DFT results

| compound | symmetry | method | unit-cell parameter a [Å] | lattice parameter c [Å] | crystal density [g cm⁻³] | average distance from each atom to its closest neighbor [Å] |
|---|---|---|---|---|---|---|
| SnSiO₄ | P-42₁m, tetragonal | DFT-PBE | 4.525 | 5.975 | 5.722 | 1.847 |